Computed values

cobalt monoaluminide in Pm-3m, cubic, free-standing (110) slab, 0.8 nm thick,, slab of 4 atomic layers, ordered Cl adlayer (8.9 atoms/nm²) on the top surface, 300 K, transport along [1-10] / RPBE on rescaled PBEsol geometries (remark: not checked against measurements; the adsorbed atoms are so close that they probably repel and overlap) / conductance per unit width in the ballistic limit: 3.76 G₀/nm / ballistic conductance normalised to cross-sectional area: 0.359 ×10¹⁵ S/m² / specific ballistic conductance (G/A) divided by its bulk value: 0.857 / conductivity relative to bulk at the same constant relaxation time: 0.335 / ballistic conductance normalized to the clean-film value in the same crystallographic direction: 0.653
iridium in Fm-3m, cubic, compression ∥ [110], all other σ_ij = 0 / PBEsol (remark: past the first instability in r2SCAN) / true compressive stress at 12% compression: 130.0 GPa / true compressive stress at 14% compression: 160.1 GPa / true compressive stress at 16% compression: 190.0 GPa / true compressive stress at 17.4% compression: 202.9 GPa / true compressive stress at 18% compression: 201.4 GPa / true compressive stress at 18.5% compression: 194.9 GPa
In-Ga-Zn oxide (amorphous, 1:1:4 metal atomic ratio), O atom (bonded to 1 Ga and 3 Zn; 2.74 Å from the defect) at an O vacancy holding one H (charge +1; as H on metal; the missing O was bonded to 1 In and 3 Zn; nearest metals Zn at 1.7 Å, Zn at 1.9 Å, In at 2.2 Å, Zn at 2.5 Å and Ga at 3.6 Å) / LAK on r2SCAN geometries (remark: such values missed their lab check; a learned potential made the glass) / NQCC C_Q for ¹⁷O: -3.02 MHz
bixbyite In2O3 in Ia-3, Pb on In's site, in its lowest form at each charge / HSE06 (remark: not checked against measurements) / V_rel (q = +1, E_F = VBM): 2.7 Å^3 / Ω_rel for q = +1 with E_F at the conduction-band minimum: 8.7 Å^3 / minimum dE_f/dε over defect orientations for biaxial tensile strain in the (001) plane, q = +1, E_F at the VBM: -31 meV/% / maximum dE_f/dε over defect orientations for biaxial tensile strain in the (001) plane, q = +1, E_F at the VBM: -29 meV/% / minimum ∂E_form/∂ε over orientations, uniaxial tension along [110] with lateral relaxation, charge state +1, Fermi level at E_v: -16 meV/% / formation energy change per unit tensile strain under [110] uniaxial stress, highest value over orientations, q = +1, E_F at the valence band maximum: -5 meV/%
moly disilicide in I4/mmm, tetragonal, free-standing (110) slab, 0.45 nm thick,, thickness of 2 atomic planes / r²SCAN (remark: not checked against measurements) / per-atom excess energy E_exc vs. bulk (0 K): 0.824 eV/atom / surface excess energy based on nominal area at 0 K: 2.24 J/m^2
atomic Br adsorbed on Si-terminated Mo5Si3(110) / RPBE//rev-vdW-DF2 (remark: the same calculation in rev-vdW-DF2 missed its lab check on binding energies) / harmonic Gibbs free energy of adsorption at 10 Pa and 200 °C: -1.89 eV / harmonic Gibbs free energy of adsorption at 10 Pa and 300 °C: -1.68 eV / harmonic Gibbs free energy of adsorption at 10 Pa and 400 °C: -1.48 eV
regular O atom near the amorphous Al2O3/bixbyite In2O3(001) interface, 0.0 Å into the amorphous Al2O3 from interface 2, total charge +1, reaction: O-H → H on another O, sought towards the channel's middle / r2SCAN + harmonic transition-state theory (remark: one path at one site in one model; the products have a lower arrangement; only H's modes are counted; no tunnelling; not checked against measurements) / KIE (k_H/k_D) of the reverse reaction at 125 °C: 3.4 / KIE (k_H/k_D) of the reverse reaction at 400 °C: 2.2
otherwise H-covered 4H-SiC(000-1), reaction H(g) + SiH2Cl* → SiH2* + HCl(g) (abstraction by a radical) at a surface C atom, a neighbouring C bears H, 0.98 nm² cell / HSE06-D3(BJ)//r2SCAN+rVV10 (remark: r2SCAN+rVV10 missed its lab check on barriers) / activation energy from the adsorbed state: 0.62 eV / barrier height measured from the separated reactants: 0.58 eV / ΔE‡_rev (adsorbed products → TS): 0.49 eV / overall E_a (max. rise from any state to a later state, incl. desorption): 0.62 eV
Si28B6P4O75 model of BPSG with three B and two P for every 14 Si, reaction P=O + H2O → P(OH)-OH of one molecule with one P=O bond, at one 1.46 Å bond picked for a low product, with the attacked P bonded to 4 O, and the double bond's O to 1 P, with the molecule beside it, before it reacts / r2SCAN+rVV10 (remark: the glass is a bond-switching model; other bonds change too) / distance from the attacked P to the double bond's O: 1.47 Å / distance between the attacked P and the O of the molecule: 3.62 Å / d(O_molecule–H_transferred): 1.02 Å / distance from the double bond's O to the transferred H: 1.55 Å
the reaction CH3CH2CH3* → CH3CH2CH2* + H* on Ni(111) / r2SCAN+rVV10//rev-vdW-DF2 (remark: not checked against measurements) / ΔE_r (each adsorbed species calculated separately): 0.01 eV
ferroelectric o-phase (Pca21) Hf0.5Zr0.5O2 (111) layer between two grounded Ru (0001) contacts, d = 6 cation planes, ordered cation sublattice, hcp Ru strained to be commensurate with the film, one domain, abrupt junctions, P referred to cubic fluorite, added O to outermost cation ratio of 1/4 at the top junction, P↓ (away from the top) / TASK on r2SCAN+rVV10 geometries (remark: not checked against measurements) / change in conduction band offset at the top electrode relative to the stoichiometric interface: 0.07 eV
gas-phase dissociative ionization e⁻ + MoCl4(NCMe) → MoCl4⁺ + MeCN + 2 e⁻, NCMe: acetonitrile / B2GP-PLYP-D3(BJ)//ωB97X-D3(BJ) (remark: not checked against measurements) / thermochemical threshold E_th(0 K): 9.48 eV
vanadium on W's site in free-standing monolayer WSe2 (2H) under 2% biaxial tension / HSE06 (remark: such values missed their lab check) / charge-state transition level (0/−1) referenced to the VBM: 0.74 eV / charge-state transition level (0/−1) under the CBM: 1.05 eV / CTL (0/-1) w.r.t. vacuum: -4.82 eV
low-density amorphous structure of InGaZnO4 at 5.24 grams per cubic centimetre, Zn atom (bonded to 4 O; 3.15 Å from the defect) at interstitial H (charge +1; as a hydroxyl; nearest metals Ga at 2.3 Å, Zn at 2.6 Å, In at 2.6 Å, Zn at 3.1 Å and Zn at 3.4 Å) / r²SCAN (remark: not checked against measurements; a learned potential made the glass; without the cell's charged background, about 0.2 eV higher per unit of positive charge; with the core hole its sign may differ) / initial-state Zn 1s core-level binding energy shift relative to the Zn average in the defect-free film: -0.14 eV / ΔE_B(Zn 1s, initial state) with respect to the same site in the defect-free cell: 0.12 eV
gaseous MoCp(CO)3, name: tricarbonyl(cyclopentadienyl)molybdenum / binary-encounter-Bethe (BEB) theory on Hartree-Fock orbitals with an ωB97M-V threshold (remark: not checked against measurements; its ionization threshold is unsure; Hartree-Fock's electronic state may differ from DFT's) / σ_ion (total, electron impact, 8 eV): 0.0351 Å² / σ_ion (total, electron impact, 10 eV): 0.641 Å² / σ_ion (total, electron impact, 12 eV): 1.89 Å² / σ_ion (total, electron impact, 15 eV): 3.63 Å² / σ_ion (total, electron impact, 20 eV): 7.52 Å² / σ_ion (total, electron impact, 30 eV): 14.5 Å²
the gas-phase reaction GaMe2(NHiPr) → GaMe2(NH2) + propene / PBE0-D3(BJ) (remark: not checked against measurements) / single-step enthalpy barrier at 298 K: 285.0 kJ/mol / S_TS − S_reactants at 298 K and 1 bar, single step: 0 J/(mol K)
gas-phase dissociative electron attachment e⁻ + SnH2(NHMe2) → SnH(NHMe2) + H⁻ / ωB97M-V//ωB97X-D3(BJ) (remark: not checked against measurements) / thermochemical threshold E_th(0 K): 2.03 eV
TMA adsorbed on Si(100)-(2×1) with one Cl on each dimer atom, coverage 0.85 per nm², reacted: split into AlC2H6Cl (with Cl from the surface, unbound) and CH3 (on Si), 1 Al-C bond opened / ωB97M-V//r2SCAN+rVV10 (remark: not checked against measurements; counts from the monomer, though the vapour can be largely dimers; other products may be lower) / energy of reactive adsorption from the gas phase, negative for exothermic adsorption: -1.48 eV
the gas-phase dissociative ionization e⁻ + AlMeBr → AlMe⁺ + Br + 2 e⁻ / PBE0-D3(BJ)//ωB97X-D3(BJ) (remark: not checked against measurements) / thermochemical threshold E_th(0 K): 10.74 eV
In-Ga-Zn oxide (amorphous, 1:1:2 metal atomic ratio), O atom (of a hydroxyl; neighbours Zn at 1.96 Å (which has 4 O), In at 2.13 Å (5 O); H at 0.979 Å; 0.98 Å from the defect) at interstitial H (charge +1; as a hydroxyl; nearest metals Zn at 2.3 Å, In at 2.5 Å, Zn at 2.6 Å, In at 2.7 Å and Zn at 3.2 Å), broadening of 1 eV, energy axis shifted so the ZnO peak matches experiment / r2SCAN with a full core hole (remark: such values missed their lab check; a learned potential made the glass) / X-ray absorption onset E_onset at the O K edge (0.25 Mb criterion): 533.08 eV / centroid energy of the O K-edge absorption spectrum between 528 and 548 eV: 539.35 eV / photon energy hν of the single maximum in the O K-edge photoabsorption cross-section: 538.0 eV
In-Ga-Zn oxide (amorphous, 3:1:1 metal atomic ratio), Zn atom (neighbours O at 1.97, 2.00, 2.10 and 2.18 Å; H at 1.70 Å; nearest metal In at 3.16 Å; 1.7 Å from the defect) at interstitial H (charge 0; as H on metal; nearest metals Zn at 1.7 Å, Zn at 2.0 Å, In at 2.9 Å, In at 3.0 Å and In at 3.2 Å) / HSE06 on r2SCAN geometries (remark: a learned potential made the glass; the structure isn't a minimum in HSE06; the isotropic part lacks core polarization; this form is never the stable one in HSE06) / isotropic HFCC of ⁶⁷Zn: 20.2 MHz / smallest-magnitude principal value of the ⁶⁷Zn hyperfine tensor: 5.9 MHz / principal ⁶⁷Zn HFCC (middle in magnitude): 13.1 MHz / principal value of A(⁶⁷Zn) with the largest magnitude: 41.5 MHz
hydroxylated α-Al2O3(0001), with 15.3 bridging OH per nm², band of the antisymmetric Mo-O stretch of O bonded to two Al and Mo (mixed with the bend of OH bonded to two Al; skeletal bend at Al bonded to six O; one mode per cell) at the reacting site after the step O-H* + O-MoF5* → (O)2MoF4* + HF (earlier: MoF6 binds at O-H and loses F as HF), 1.4 nm² cell / r2SCAN+rVV10 (remark: the product may have lower forms) / average bond length for the stretching mode: 1.849 Å / Cartesian interatomic force constant along the bond: 18.1 eV/Å²
gaseous GeH3(NEtMe), name: (ethylmethylamino)germane / ωB97M-V//ωB97X-D3(BJ) / energy change of the cation on relaxation from the neutral geometry: -0.62 eV
Al4Ca in I4/mmm, tetragonal, point defect V_Al, crystallographic position 4d, occupied by Al in the ideal crystal / RPBE + dilute-defect thermodynamics (remark: not checked against measurements; a host atom left its site as it relaxed) / low-T effective defect formation energy, E_f^eff, for the on-stoichiometry crystal: 0.55 eV
organosilicate glass (SiCOH) with one methyl group to each Si (modelled as Si22C22O33H66), one CH4 molecule, at one cell's bottleneck, centred 2.01 Å from the nearest atom of the undisturbed glass, closest contact H to H 2.11 Å / rev-vdW-DF2 on r2SCAN+rVV10 geometries (remark: not checked against measurements; the glass is a bond-switching model; what the saddle joins is unconfirmed; a lower path may be missing; the top is approximate, as no saddle converged) / activation energy for permeation, from the gas phase to the top of the easiest path through the glass: 0.14 eV / E_a for diffusion (highest transition state on the easiest route through the glass vs. the most stable site): 0.36 eV
wurtzite CoO(0001) with 5.7 bridging OH per nm² (a model of cobalt's native oxide), reaction O-H* + Hf(NMe2)4 → O-Hf(NMe2)3* + HNMe2 (Hf(NMe2)4 = tetrakis(dimethylamido)hafnium) at a full inhibitor layer of aniline (bound by aniline + OH* → C6H6N* + H2O; 3.6 per nm²), 1.40 nm² cell / rev-vdW-DF2//r2SCAN+rVV10 (remark: not checked against measurements; a product has no bond to the surface, and might desorb; a surface atom is drawn up, over an unknown barrier; this method nearly closes the oxide's gap) / adsorbed-product state energy with respect to the isolated reactants: -0.59 eV / net reaction energy with reactants and products at infinite separation: -0.33 eV
parkerite-type Bi2Ni3Se2, r2SCAN-relaxed structure, c < b < a / HSE06 + Boltzmann transport with a constant mean free path (remark: the same calculation in r2SCAN missed its lab check) / directional mean of the ordinary Hall coefficient for ω_cτ ≪ 1 at 295 K (R_H < 0 for electrons): 2.05 ×10⁻¹⁰ m³/C
Ca3Tl5 in Cmcm, r2SCAN structure, axes b < a < c / r²SCAN / average Fermi velocity: 5.87 ×10⁵ m/s
gas-phase abstraction reaction of H atoms with Nb(CH3)3Cl2 to give Nb(CH3)3Cl and HCl / PW6B95-D3(BJ)//ωB97X-D3(BJ) (remark: the same calculation in ωB97M-V missed its lab check on transition metals' reaction enthalpies) / molar reaction enthalpy Δ_rH at T = 298 K: -53.6 kJ/mol
a-Si3N4 with NH2 and NH surface densities of 4.3 and 4.3 nm⁻², band of the N-H stretch of NH bonded to two Si (2 modes per cell), 1.2 nm² per periodic cell / r2SCAN+rVV10 (remark: one small patch, and a learned potential made the glass) / average bond length for the stretching mode: 1.011 Å / Cartesian interatomic force constant along the bond: 42.3 eV/Å²
gas-phase reaction SnMe3(O2CH) → SnMe3 + O2CH / PBE0-D3(BJ) (remark: not checked against measurements) / bond dissociation energy at 298 K (as an enthalpy): 389.9 kJ/mol / entropy of reaction at 298 K and 1 bar: 170 J/(mol K)
the gas-phase dissociative electron attachment e⁻ + GaHF2 → GaF2 + H⁻ / B2GP-PLYP-D3(BJ)//ωB97X-D3(BJ) (remark: not checked against measurements) / thermochemical threshold E_th(0 K): 2.82 eV